Calculated properties

| Compound | System | Theory | Remark | E$_{seg}$ at the most stable site vs. the same site type in bulk RuAl (negative if bound) [eV] |
|---|---|---|---|---|
| Cl substituting for Al at the Σ3 (111)[1-10] symmetric tilt grain boundary in CsCl-type RuAl | 1.62 solute atoms per nm² | r2SCAN | not checked against measurements | -1.01 |